a Si dangling bond (backed by three N) near the interface of Si3N4 on the polar faces of GaN, 5.1 Å into the amorphous Si3N4 from interface 2, the N face, (000-1), of GaN against Si3N4, total charge 0, reaction: Si-H + H′2 → Si-H′ + HH′ / HSE06 (remark: one path at one site in one model; not checked against measurements) / total-energy change from initial to final state 0.00 eV